Simulation summary

| compound | space group | theory | E_f [eV per atom] |
|---|---|---|---|
| Al3Ru2 | #139 | r2SCAN+SOC | -0.77 |
| CdZn4S3Te2 | R3m | PET-OMAD-S (machine-learned potential) | -0.57 |
| AlGa3Sb3N | #25 | DFT (r2SCAN) | -0.14 |
| Al3PdIr2Zr3 | #189 | SevenNet-l3i5 (machine-learned potential) | -0.90 |